Compound	Case	Method	Remark	Core-level Ir 4f7/2 binding energy (from the Fermi level, calibrated to one measured line) [eV]	Core-level Ir 4f7/2 binding-energy shift (relative to the substrate's own line) [eV]	Initial-state part of the Ir 4f7/2 shift (relative to the substrate's own line) [eV]	Final-state (screening) part of the Ir 4f7/2 shift (relative to the substrate's own line) [eV]
uncovered (111) face of iridium	surface Ir atom (bonded to 9 Ir, and to W of the adsorbate; level with the adsorbate-free surface's top heavy atom) beside intact adsorbed WOCl4, coverage 0.98 per nm²	r2SCAN ΔSCF on r2SCAN+rVV10 geometries	its lab check passed, but had no case like this; partly dissociated, with a bond stretched by over 18%; at best metastable, as a reacted form is lower	60.55	-0.26	-0.43	0.17